Calculated properties

Formula	Case	Method	Remark	Result
SiH3CH3* → SiH2CH3* + H* on the Ni-terminated (100) surface of δ-Ni2Si (b < a < c setting) with 2.9 PF3/nm² preadsorbed	lateral cell area: 1.05 nm²	r2SCAN+rVV10//rev-vdW-DF2	the same calculation in rev-vdW-DF2 missed its lab check on clean surfaces' barriers; the layer rearranges into a higher form than its reference, and a lower one may exist	reverse activation barrier from the separately adsorbed products 0.83 eV; energy of the transition state relative to the gas-phase reactant -1.57 eV; energy of the transition state less that on the clean surface, both relative to the gas 0.31 eV
*CH3CH2OH → *CH3CHOH + *H on Ru(0001) predosed with fluorine to 11.8 atoms nm⁻²	lateral cell area: 1.02 nm²	optB88-vdW//rev-vdW-DF2	the same calculation in rev-vdW-DF2 missed its lab check on clean surfaces' barriers; includes a transfer of charge that depends on the cell, and is probably overstated	reverse activation barrier from the separately adsorbed products 1.48 eV
reaction Si3H8* → SiH3SiH2* + SiH3* on Ru/Si-terminated CsCl-type RuSi(110) precovered with 7.2 Cl per nm²	lateral cell area: 0.97 nm²	r2SCAN+rVV10//rev-vdW-DF2	the same calculation in rev-vdW-DF2 missed its lab check on clean surfaces' barriers; the surface itself rearranges; an adsorbate has partly split; the layer rearranges into a higher form than its reference, and a lower one may exist; only an estimate, as no saddle converged	reverse activation barrier from the separately adsorbed products 0.74 eV
the reaction SiH3* → SiH2* + H* on Si-terminated IrSi(011) (axes b < a < c) precovered with 15.3 Si per nm²	1.57 nm² cell	rev-vdW-DF2	this method missed its lab check on clean surfaces' barriers; the surface itself rearranges; the layer is metastable	reverse activation barrier from the separately adsorbed products 1.47 eV
SiHCl3* dissociation into SiHCl2* and Cl* on Si-terminated NbSi2(10-12) with 16.3 preadsorbed F atoms per nm²	lateral cell area: 1.53 nm²	RPBE//rev-vdW-DF2	the surface itself rearranges; the layer rearranges into a higher form than its reference, and a lower one may exist; an adsorbed state may be short-lived; the layer has a lower arrangement that the search missed; the barrier may be too high, as the path starts above the reactants' lowest state; may include a further rebuilding of the surface	reverse activation barrier from the separately adsorbed products 3.20 eV
the reaction Si3H8* → SiH3SiHSiH3* + H* on Si-terminated Mo3Si(110) precovered with 14.8 F per nm²	1.35 nm² cell	RPBE//rev-vdW-DF2	the surface itself rearranges; the layer rearranges into a lower form than its reference; counts from the reactant's rearranged layer; may include a further rebuilding of the surface	reverse activation barrier from the separately adsorbed products 1.01 eV
loss of one H atom from adsorbed CH3CH2OH to the Mo(110) surface, leaving CH3CH2O* and H*, at a N(CH3)2 precoverage of 4.5 per nm²	lateral cell area: 1.12 nm²	RPBE//rev-vdW-DF2	the layer rearranges into a higher form than its reference, and a lower one may exist	reverse activation barrier from the separately adsorbed products 1.47 eV
reaction Rh(CH3C(O)CHC(CH2)O)(acac)2* → Rh(acac)2* + CH3C(O)CHC(CH2)O* on Rh(111) precovered with 23.5 B per nm²	1.57 nm² cell, acac: acetylacetonate	r2SCAN+rVV10//rev-vdW-DF2	the same calculation in rev-vdW-DF2 missed its lab check on clean surfaces' barriers; the surface itself rearranges; the layer rearranges into a higher form than its reference, and a lower one may exist; the layer has a lower arrangement that the search missed; the energy of spin polarization is rev-vdW-DF2's; counts from the reactant's rearranged layer; the search may have missed a lower arrangement of the layer; the slab's lower magnetic state isn't used	reverse activation barrier from the separately adsorbed products 3.61 eV
SiH2I2* dissociation to SiH2I* + I* over Si-precovered, Si-terminated TaSi2(10-12) (11.8 adatoms/nm²)	lateral cell area: 1.53 nm²	RPBE//rev-vdW-DF2	-	reverse activation barrier from the separately adsorbed products 1.98 eV; energy of the transition state relative to the gas-phase reactant 0.96 eV
the reaction Si3H8* → SiH3SiHSiH3* + H* on Si-terminated tetragonal WSi2(112) precovered with 18.5 W per nm²	1.24 nm² cell	optB88-vdW//rev-vdW-DF2	the same calculation in rev-vdW-DF2 missed its lab check on clean surfaces' barriers; an adsorbate has partly split; an adsorbed state may be short-lived; the layer is metastable; only an estimate, as no saddle converged; a reactant or product has no intact minimum; the top lies below the separated reactants or products	reverse activation barrier from the separately adsorbed products -0.19 eV
the reaction Si3H8* → SiH3SiH2SiH2* + H* on Si-terminated C54-TiSi2(111) precovered with 3.7 N(CH3)2 per nm²	1.36 nm² cell	RPBE//rev-vdW-DF2	the layer rearranges into a higher form than its reference, and a lower one may exist; an adsorbed state may be short-lived; the surface itself rearranges	reverse activation barrier from the separately adsorbed products 1.18 eV
HCOOH(ads) → COOH(ads) + H(ads) on acetylacetonate-covered Ir(211) (1.6 ligands/nm²)	1.82 nm² cell, acac: acetylacetonate	optB88-vdW//rev-vdW-DF2	the same calculation in rev-vdW-DF2 missed its lab check on clean surfaces' barriers; the layer has a lower arrangement that the search missed; counts from the reactant's rearranged layer; the top may be too high, as its layer is in a higher form than the reactant's; the search may have missed a lower arrangement of the layer	reverse activation barrier from the separately adsorbed products 1.43 eV
elementary step Si3H8* → SiH3SiHSiH3* + H* on CoSi2(111) (Si termination) with N,N'-diisopropylacetamidinate pre-adsorbed at 1.3 per nm²	1.49 nm² cell, iPr-amd: N,N'-diisopropylacetamidinate	RPBE//rev-vdW-DF2	an adsorbed state may be short-lived	reverse activation barrier from the separately adsorbed products 1.57 eV
Si3H8(ads) → SiH3SiH2SiH2(ads) + H(ads) on Si-terminated tetragonal MoSi2(112), C6H6-precovered at 1.8 nm⁻²	lateral cell area: 1.65 nm²	r2SCAN+rVV10//rev-vdW-DF2	the same calculation in rev-vdW-DF2 missed its lab check on clean surfaces' barriers; an adsorbed state may be short-lived	reverse activation barrier from the separately adsorbed products 1.49 eV